First-principles data

With HSE06, we obtain for a neutral Mg vacancy in MgCo (Fd-3m) (24-atom cell) (remark: doubtful) a total spin moment per cell of 22.63 μ_B. Calculations on Te-site As (AsTe) in PdLi<sub>2</sub>TeO<sub>6</sub> (R3) (1 in every 4 substituted) with r2SCAN+rVV10 yield a total spin moment per cell of 1 μ_B and a highest spin moment of any atom of 0.093 μ_B. Calculations on a neutral B interstitial (B<sub>i</sub>) in Al<sub>4</sub>Ga<sub>3</sub>BN<sub>8</sub> (Cm) (48 atoms per supercell) with EV93 yield a total spin moment per cell of 1 μ_B and a highest spin moment of any atom of 0.274 μ_B. With PBEsol, we obtain for a neutral Rb interstitial (Rb<sub>i</sub>) in cubic perovskite NiRbF<sub>3</sub> (30 atoms per supercell) (remark: doubtful) a total spin moment per cell of 0.000 μ_B and a highest spin moment of any atom of 1.462 μ_B. With PBEsol, we obtain for Al-site Ti (TiAl) (site 9 of 9) in Al<sub>9</sub>InSb<sub>10</sub> (P1) (1 in every 18 substituted) a total spin moment per cell of 1 μ_B and a highest spin moment of any atom of 0.823 μ_B. Calculations on As-site Sn (SnAs) (site 1 of 2) in In<sub>7</sub>N<sub>2</sub>P<sub>3</sub>As<sub>2</sub> (Cm) (Sn doping level: 25%) with r2SCAN+D3(BJ)-ATM (remark: doubtful) yield a total spin moment per cell of 0.330 μ_B and a highest spin moment of any atom of 0.093 μ_B. With PBEsol, we obtain for a neutral Sc vacancy (site 2 of 3) in YSc5N6 (P4/mmm) (48-atom cell) (remark: doubtful) a total spin moment per cell of 0.486 μ_B and a highest spin moment of any atom of 0.076 μ_B. Calculations on Sc-site Re (ReSc) in thortveitite (Sc<sub>2</sub>Si<sub>2</sub>O<sub>7</sub>) (1 in every 8 substituted) with PBEsol yield a total spin moment per cell of 2 μ_B. Calculations on a neutral vacant Li site (VLi) in TaLiNa<sub>2</sub>S<sub>4</sub> (P-42m) (32 atoms per supercell) with LDA yield a total spin moment per cell of 1 μ_B and a highest spin moment of any atom of 0.104 μ_B. Calculations on Ba-site La (LaBa) in CaBa<sub>2</sub>S<sub>3</sub> (P-3m1) (La doping level: 25%) with HSE06 (remark: doubtful) yield a total spin moment per cell of 0.333 μ_B and a highest spin moment of any atom of 0.087 μ_B. Calculations on a neutral Ba vacancy in Ba2RuH6 (Fm-3m) (36-atom cell) with SCAN+rVV10 yield a total spin moment per cell of 2 μ_B and a highest spin moment of any atom of 0.488 μ_B. Calculations on Sn-site Ga (GaSn) in SnZnF<sub>6</sub> (R-3) (1 in every 4 substituted) with vdW-DF2 yield a total spin moment per cell of 1 μ_B and a highest spin moment of any atom of 0.131 μ_B. With r²SCAN, we obtain for a neutral Ti vacancy in Mg2TiO4 (Pbam) (28-atom cell) a total spin moment per cell of 4 μ_B. With r²SCAN, we obtain for Co substituting for Pt in TiMnPtAl (F-43m) (1 in 8) a total spin moment per cell of 5 μ_B and a highest spin moment of any atom of 4.073 μ_B. Calculations on a neutral Li interstitial defect (Li<sub>i</sub>) in VMn<sub>2</sub>PO<sub>7</sub> (Cm) (33 atoms per supercell) with mTASK yield a total spin moment per cell of 31 μ_B and a highest spin moment of any atom of 4.674 μ_B. With vdW-DF-cx, we obtain for a neutral Na-on-La antisite (site 1 of 2) in NaLa2TaO6 (R3) (30-atom cell) a total spin moment per cell of 2 μ_B.